Calculated properties

Crystal	Symmetry	Method	Result
CaLa2Ru6P6	Immm	r2SCAN with the coupling to phonons	Sommerfeld coefficient γ (r2SCAN, SOC-corrected where applicable) 23.36 mJ/(mol K²)
monoclinic Rb$_{2}$Ge$_{2}$S$_{5}$	C2/c	r2SCANh	static dielectric constant κ 7
GaGeO3	P-31m	r²SCAN	bulk modulus B 137 GPa
orthorhombic In$_{6}$Ba$_{4}$O$_{13}$	Iba2	Boltzmann equation in r2SCAN	ratio of coherence conductivity κ$_{c}$ to total lattice thermal conductivity κ$_{L}$ at 300 K (BTE with the r2SCAN functional) 38.22 %; mean relative spectral width of the phonon modes at 300 K from Boltzmann transport theory at the r²SCAN level 4.25 %; mean phonon thermal conductivity at 300 K calculated with the r2SCAN functional 1.62 W/m·K